We ran RPBE//rev-vdW-DF2 on the reaction cyclo[C(CHCH2)CHCHCHCHCH]* + O* → cyclo[C(CHCH)CHCHCHCHCH]* + OH* on Mo(321) and found that its E_a relative to separately adsorbed reactants is 1.62 eV.
We ran rev-vdW-DF2 on the reaction CCHCCHO* + O* → CCHCCO* + OH* on Ru(10-15) (remark: this method missed its lab check; a much lower path may exist) and found that its E_a relative to separately adsorbed reactants is 2.22 eV.
When the reaction BH3* + Cl* → BH2* + HCl* on Rh(111) is calculated with optB88-vdW//rev-vdW-DF2 (remark: the same calculation in rev-vdW-DF2 missed its lab check; probably too high; only an estimate, as no saddle converged), the E_a relative to separately adsorbed reactants is 1.51 eV.
We ran RPBE//rev-vdW-DF2 on conversion of surface-bound cyclo[C(CHC)CCHCHCH] to cyclo[C(CHC)CCCHCH] by O adatoms, with OH* as co-product, on Ir(111) and found that its E_a relative to separately adsorbed reactants is 1.38 eV.